First-principles data

[DFT (r2SCAN)] Mg8Si3Ge [Pm-3m]: m_h* (harmonic average over directions) = 0.240 m₀, isotropic shear modulus μ (Hill approximation) = 50.83 GPa, polycrystalline Young's modulus (Hill) = 118.0 GPa, Γ-point frequency of the computational cell's topmost phonon branch = 341.9 cm-1, ΔE_mix vs. Fm-3m Mg2Si and Fm-3m Mg2Ge = -0.009 meV/atom, Poisson's ratio ν_H in the Hill approximation = 0.161